Simulation summary

PBEsol predicts that MgTi2C (P63/mmc, hexagonal) has a mean atomic volume of 15.1 Å³/atom.
r2SCAN gives Ru10CuRh5Pt4 (Cm, monoclinic) (pair in the middle configuration) a shortest Cu–Cu distance of 6.802 Å.
r2SCAN+SOC predicts that the (110) surface of AuCu2Zn (Pmm2, orthorhombic) (10.8-Å-thick slab) has a calculated bandgap energy of 0.00 eV.
HSE06+D3(BJ) gives a Sb-for-Bi substitution (7-fold site) in Bi2OSF2 (Pmc21, orthorhombic) (1 of 8 replaced) a calculated max. energy gap near E_F of 3.481 eV and a calculated HOMO-LUMO gap of 3.481 eV.
PBEsol gives AuGa2Se4 (P-42m, tetragonal) an electronic density of states near the Fermi level (within about 0.4 eV) of 0.432 states/eV per atom.
HSE06 predicts that a neutral As vacancy defect in Al2AsSb (Pmc21, orthorhombic) (64-atom supercell) has a calculated max. energy gap near E_F of 0.629 eV and a calculated HOMO-LUMO gap of 0.000 eV.
PBEsol gives a S-for-N substitution in Zr6NO (R-3, rhombohedral) (1 of 4 replaced) an electronic density of states near the Fermi level (within about 0.4 eV) of 0.667 states/eV per atom.
PBEsol predicts that the (110) surface of Sc3Zn2Ga (P4/mmm) (7.0 Å film) has a γ_surf of 1.44 J/m2.
GAM gives a neutral H interstitial in Sc8C3N (R-3m) (48-atom cell, from the pure elements) (remark: doubtful: it includes the strain energy of another functional's geometry) an E_form of -0.50 eV.
PBEsol gives a neutral Fe vacancy defect (site 1 of 2) in NaFe2BiO6 (R3, rhombohedral) (40-atom cell, chemical potentials of the pure elements) an E_form of 3.95 eV.
PBEsol gives the (010) surface of orthorhombic CoSe2 (Pnnm) (17.2 Å film) a γ_surf of 0.52 J/m2.
HSE06 gives the (110) surface of antifluorite Rb2O (Fm-3m) (14.2 Å film) an avg. NN distance r_NN of 2.808 Å, a geometric slab thickness excluding atomic radii of 12.11 Å and a min. internuclear distance of 2.717 Å.
PBEsol predicts that Zr6V5BiC2 (R3m, rhombohedral) (pair in the middle configuration) (remark: doubtful: the cells may differ in a second way, such as a distortion that only some of them made, so their differences needn't come from the stated change) has an electronic density of states near the Fermi level (within about 0.4 eV) of 1.084 states/eV per atom.
r2SCAN gives the (11-20) surface of 3R-CaGe2 (3.9-Å-thick slab) an avg. NN distance r_NN of 2.560 Å, a geometric slab thickness excluding atomic radii of 1.975 Å and a min. internuclear distance of 2.368 Å.
r2SCAN predicts that a neutral Ag vacancy defect in AgHg2I5 (P1, triclinic) (32-atom cell, chemical potentials of the pure elements) (remark: doubtful: it includes the strain energy of another functional's geometry) has an E_form of 1.15 eV.
MS-B86bl gives a Ti-for-Ni substitution in NiTa2O6 (P42/mnm, tetragonal) (1 of 4 replaced) (remark: doubtful: it includes the strain energy of another functional's geometry) a substitution energy of -3.47 eV.
PBEsol predicts that an Al-for-Pt substitution (next to 8 Pt and 4 V) in VCrPt6 (P4/mmm, tetragonal) (1 of 24 replaced) has an electronic density of states near the Fermi level (within about 0.4 eV) of 0.874 states/eV per atom, a spin polarisation near the Fermi level of 63.19 %, a total spin magnetic moment of the cell of 16.92 Bohr magnetons and a maximum site-projected spin moment of 3.064 Bohr magnetons.
PBEsol predicts that an Al-for-Si substitution (site 3 of 6) in GeSi3C (R3m, rhombohedral) (1 of 18 replaced) (remark: doubtful: it relaxed to a cell whose proportions differ from the given one's by over 8%) has an electronic density of states near the Fermi level (within about 0.4 eV) of 0.176 states/eV per atom.
PBEsol gives a Ga-for-Zn substitution in CuZnAs (F-43m, cubic) (1 of 8 replaced) a substitution energy of 0.08 eV.
HSEsol gives the (001) surface of ε-Cu3Sn (Pmmn, orthorhombic) (9.6-Å-thick slab) a calculated bandgap energy of 0.00 eV. Measurements on bulk Cu3Sn (phase not stated) find a band gap of 0 eV (a metal, no gap).
rev-vdW-DF2 gives a Ta-for-Mo substitution in H2MoO3Cl2 (Pmn21, orthorhombic) (1 of 4 replaced) an a-axis lattice constant of 9.083 Å, a unit-cell parameter b of 3.868 Å, a c of 6.946 Å, an average nearest-neighbor distance at the 2-coordinate dopant site of 1.862 Å and a relative variation of the volume per atom of 0.207 %.
MACE-MPA-0 (machine-learned potential) gives InGa2Al2P5 (Cm, monoclinic) an E_form of -0.46 eV/atom.
r2SCAN predicts that a neutral Te vacancy defect (site 1 of 2) in SrGa2Te4 (Cccm, orthorhombic) (28-atom cell, chemical potentials of the pure elements) has an E_form of 2.12 eV.
PBEsol predicts that the (110) surface of InSb-IV (Cmcm) (13.0 Å film) has an avg. NN distance r_NN of 2.952 Å, a geometric slab thickness excluding atomic radii of 12.26 Å and a min. internuclear distance of 2.902 Å.
r2SCAN predicts that the (11-20) surface of Zr2GaN (R3m, rhombohedral) (9.7-Å-thick slab) has an avg. NN distance r_NN of 2.304 Å, a geometric slab thickness excluding atomic radii of 8.096 Å and a min. internuclear distance of 2.088 Å.
PBEsol gives the (110) surface of Nb3Cr (Fm-3m, cubic) (9.0-Å-thick slab) a work function of 4.53 eV.
HSE06 predicts that a neutral Zn antisite on the Cd site in CdZnTe2 (P3m1, trigonal) (36-atom cell, chemical potentials of the pure elements) has an E_form of -0.08 eV.
r2SCAN predicts that a neutral W vacancy defect in YWN3 (Cmcm, orthorhombic) (30-atom supercell) (remark: doubtful) has a maximum site-projected spin moment of 1.476 Bohr magnetons.
HSE06 gives the (100) surface of Ag2CuInS4 (I-4, tetragonal) (14.0-Å-thick slab) a calculated bandgap energy of 0.00 eV.
PBEsol gives Ti2RhSi2 (P4/mbm, tetragonal) an electronic density of states near the Fermi level (within about 0.2 eV) of 0.567 states/eV per atom, a polycrystalline shear modulus in the Voigt-Reuss-Hill approximation of 118.7 GPa, a VRH-averaged elastic modulus E of 292.8 GPa, an elastic stiffness constant C11 of 351.6 GPa, an elastic stiffness constant C12 of 132.5 GPa and an elastic stiffness constant C13 of 109.8 GPa.
LDA predicts that the (101) surface of RuCuAl4 (P4/mmm) (10.0 Å film) (remark: doubtful: the k-mesh, or the interpolation on it, may be too coarse) has an electronic density of states near the Fermi level (within about 0.2 eV) of 0.491 states/eV per atom.
PBEsol gives the (100) surface of SrCo2PAs (I4mm, tetragonal) (5.7-Å-thick slab) an electronic density of states near the Fermi level (within about 0.2 eV) of 0.793 states/eV per atom, a spin polarisation near the Fermi level of -14.69 % and a maximum site-projected spin moment of 0.375 Bohr magnetons.